DFT results

Within DFT (PBEsol), N2TaV [P3m1, no. 156] (-2% uniaxial strain along [0001]) (remark: doubtful) is found to have an elastic strain energy of 8.859 meV/atom.